At the rev-vdW-DF2 level, *CH3CH2I → *CH2CH2I + *H on CO*-precovered Ru(0001), 9.8 CO* nm⁻² (1.02 nm² cell) (remark: not checked against measurements; an adsorbed state may be short-lived) shows a ΔE_r (each adsorbed species calculated separately) of 0.72 eV.
At the RPBE//r2SCAN+rVV10 level, the ligand transfer F* + SiHCl3 → Cl* + SiHFCl2, which hands Cl to a top La atom (originally bonded to 9 F) on LaF3(0001) (1.33 nm² cell) (remark: not checked against measurements; other bonds change too) shows a reaction energy from the most stable bound state found to the separated products of -0.19 eV.